Calculated properties

hydroxylated wurtzite ZnO(0001), with 5.6 bridging OH per nm², surface Zn atom (bonded to 3 O; 1.5 Å below the adsorbate-free surface's top heavy atom) beside reacted AlMe3 (split into C2H6Al (on O) and CH3 (on Zn)), coverage 0.92 per nm² | r2SCAN on r2SCAN+rVV10 geometries (remark: the slab has an unscreened polarization field; other products may be lower) | ground-state Bader charge of Zn: 1.25 e | Bader charge of Zn with the core hole (hole charge included): 1.83 e